Q: What does DFT (r2SCAN) give for MgPdC (P-3)?
A: The theoretical band gap is 0.00 eV.

Q: What does DFT (r2SCAN) give for the (1-11) surface of CsK4BaMg8Ga8(NO)F48·2H2O (P1) (remark: perhaps lowered by a distortion)?
A: The surface formation energy is 0.64 J/m2.

Q: What does DFT (r2SCAN) give for CoAl2Si (C2/m)?
A: The D_calc is 4.39 g cm⁻³, the formation energy with respect to competing phases is 116 meV atom⁻¹, the cohesive energy is 4.38 eV per atom and the DOS(EF) is 0.35 per eV per atom.

Q: What does DFT (r2SCAN) give for BaMgPF (P4/nmm)?
A: The formation energy is -2.31 eV per atom.